{"compound": "PtSSe", "space_group": "R3m", "system": "R3m order with 12% unlike pairs", "method": "HSE06+D3(BJ)", "remark": "doubtful: it includes the strain energy of another functional's geometry", "energy relative to the R-3m ordering with 25% unlike pairs [meV/atom]": 3.552}